Simulation summary

We ran rev-vdW-DF2 on the band of the antisymmetric Mo-Cl stretch of Cl bonded to Mo (2 modes per cell) at the reacting site before the step O-MoCl4* + H2O → O-MoCl3(OH)* + HCl (earlier: MoCl5 binds at O-H and loses Cl as HCl) on hydroxylated (0001) surface of α-Al2O3 at a bridging OH coverage of 15.3 nm⁻² (computational cell 1.4 nm² in area) (remark: not checked against measurements; less sure, as it couples to atoms that were held) and found that its per-cell infrared absorption intensity for light polarized normal to the surface is 3.0 km/mol. When the band of the rock of CH3 bonded to N (the 2nd highest in wavenumber of 3 such; 2 modes per cell) at the reacting site after the step SiMe3(NMe2) → SiMe3* + NMe2* on pristine Ag(111) slab (computational cell 1.2 nm² in area) is calculated with rev-vdW-DF2 (remark: not checked against measurements; the product may have lower forms), the per-cell infrared absorption intensity for light polarized normal to the surface is 0.0 km/mol. When the Zr(Al)–B(Al) center in wurtzite AlN (charge 0, spin 1/2, about C1 symmetry, nucleus: Zr with 5 N at 2.08 to 2.77 Å, part of the defect and with the most spin) is calculated with HSE06 hybrid DFT (remark: hardly checked against measurements for such a metal; the orbital term is left out, and may be large; the isotropic part lacks core polarization), the axial hyperfine parameter b of ⁹¹Zr (defined by A∥ = a + 2b) is -14.4 MHz. We ran ωB97M-V//ωB97X-D3(BJ) on the gas-phase ion-pair formation e⁻ + Se(OiPr)2 → Se(OiPr)⁻ + OiPr⁺ (rearranged) + e⁻ (remark: not checked against measurements) and found that its thermodynamic threshold energy at 0 K is 6.21 eV.